Computed values

CoCrVO7 (P1) | r²SCAN | enthalpy of formation: -1.84 eV per atom